{"formula": "hexagonal Al3Au2IrHf3", "sg": "P-62m, hexagonal", "xc": "vdW-DF-C09", "density of states within about 0.2 eV of the Fermi level [states/eV per atom]": 0.510}
{"formula": "orthorhombic SnMoV2", "sg": "Ama2, orthorhombic", "xc": "DFT-r2SCAN", "density of states within about 0.2 eV of the Fermi level [states/eV per atom]": 0.536}
{"formula": "cubic Laves phase Os2La", "xc": "WC", "density of states within about 0.2 eV of the Fermi level [states/eV per atom]": 1.283}
{"formula": "hexagonal NiZr3Hf3Sb2", "sg": "P-62m, hexagonal", "xc": "DFT-HSE06", "density of states within about 0.2 eV of the Fermi level [states/eV per atom]": 0.471}
{"formula": "hexagonal Al2InC", "sg": "P6_3/mmc, hexagonal", "case": "under 4 GPa", "xc": "optB88-vdW", "density of states within about 0.2 eV of the Fermi level [states/eV per atom]": 0.134}
{"formula": "YCuZnIn2", "sg": "I4mm", "xc": "DFT-PBEsol", "density of states within about 0.2 eV of the Fermi level [states/eV per atom]": 0.419}
{"formula": "B2 GaCo", "sg": "Pm-3m, cubic", "case": "uniaxial [001] strain of +3.6%, laterally clamped", "xc": "DFT-HSE06", "density of states within about 0.2 eV of the Fermi level [states/eV per atom]": 0.333, "mean Fermi velocity [10⁵ m/s]": 3.204}
{"formula": "tetragonal AuPd2Pt", "sg": "P4/mmm, tetragonal", "case": "biaxially strained by +3% in the (001) plane", "xc": "DFT-HSE06", "density of states within about 0.2 eV of the Fermi level [states/eV per atom]": 0.900, "mean Fermi velocity [10⁵ m/s]": 4.022, "mean in-plane stress, positive in tension [GPa]": 2.549}
{"formula": "In2AlBSb4", "sg": "Amm2", "xc": "DFT-PBEsol", "density of states within about 0.2 eV of the Fermi level [states/eV per atom]": 0.067}
{"formula": "tetragonal SnNi5Mg", "sg": "P4/mmm, tetragonal", "case": "at the lattice parameters of MgPd5Sn", "xc": "HSEsol", "density of states within about 0.2 eV of the Fermi level [states/eV per atom]": 0.400, "spin polarisation near the Fermi level [%]": -22.76, "largest spin moment on one atom [μB]": 0.926}
{"formula": "CoPtPd2", "sg": "I-4m2", "case": "on the lattice of CoPtNi2", "xc": "HSE12", "remark": "doubtful: the run may have ended in a false, metastable or unconverged electronic or spin state", "density of states within about 0.2 eV of the Fermi level [states/eV per atom]": 0.596, "spin polarisation near the Fermi level [%]": -54.08}
{"formula": "ZnAl2B6", "sg": "P6/mmm", "xc": "DFT-PBEsol", "density of states within about 0.2 eV of the Fermi level [states/eV per atom]": 0.104}
{"formula": "tetragonal MoW2Si2", "sg": "P4/mbm, tetragonal", "xc": "DFT-r2SCAN", "remark": "doubtful", "density of states within about 0.2 eV of the Fermi level [states/eV per atom]": 0.464}
{"formula": "cubic Co2Pu", "sg": "Fd-3m, cubic", "xc": "PBEsol+SOC", "remark": "doubtful: the run may have ended in a false, metastable or unconverged electronic or spin state", "density of states within about 0.2 eV of the Fermi level [states/eV per atom]": 3.187, "largest spin moment on one atom [μB]": 0.005}
{"formula": "trigonal VTiZrN3", "sg": "P3m1, trigonal", "xc": "DFT (LDA)", "density of states within about 0.2 eV of the Fermi level [states/eV per atom]": 0.496}
{"formula": "tetragonal Pt8Ir", "sg": "I4/mmm, tetragonal", "xc": "DFT-r2SCAN", "density of states within about 0.2 eV of the Fermi level [states/eV per atom]": 1.702}
{"formula": "PbSnZn2Te4", "sg": "C2/m", "xc": "MS-PBEl", "density of states within about 0.2 eV of the Fermi level [states/eV per atom]": 0.267}
{"formula": "orthorhombic IrRuMo4WTa", "sg": "Pmm2, orthorhombic", "xc": "DFT (LDA)", "density of states within about 0.2 eV of the Fermi level [states/eV per atom]": 1.106}
{"formula": "trigonal VTiS2Se2", "sg": "P-3m1, trigonal", "case": "at the lattice parameters of HfVS2Se2", "xc": "r²SCAN+rVV10", "density of states within about 0.2 eV of the Fermi level [states/eV per atom]": 0.381, "spin polarisation near the Fermi level [%]": 62.80, "largest spin moment on one atom [μB]": 1.361, "orbital moment of the most magnetic element [μB]": -0.032}
{"formula": "Fe6Co", "sg": "R-3m", "case": "at 3 GPa", "xc": "HSEsol", "density of states within about 0.2 eV of the Fermi level [states/eV per atom]": 0.434, "spin polarisation near the Fermi level [%]": -56.82, "largest spin moment on one atom [μB]": 2.985}
{"formula": "cubic Ir3Co", "sg": "Pm-3m, cubic", "case": "biaxially strained by -1.2% in the (001) plane", "xc": "WC", "density of states within about 0.2 eV of the Fermi level [states/eV per atom]": 1.395, "mean Fermi velocity [10⁵ m/s]": 4.078}
{"formula": "trigonal Mo2Se", "sg": "P-3m1, trigonal", "case": "at the lattice parameters of Bi2Se", "xc": "DFT-HSE06", "density of states within about 0.2 eV of the Fermi level [states/eV per atom]": 0.657}
{"formula": "trigonal VTiHfTe6", "sg": "P3m1, trigonal", "xc": "r²SCAN+D3(BJ)", "density of states within about 0.2 eV of the Fermi level [states/eV per atom]": 0.508, "spin polarisation near the Fermi level [%]": 45.15, "largest spin moment on one atom [μB]": 1.711}
{"formula": "rhombohedral GeP", "sg": "R-3m, rhombohedral", "case": "at the lattice parameters of SiP", "xc": "DFT (LDA)", "density of states within about 0.2 eV of the Fermi level [states/eV per atom]": 0.084}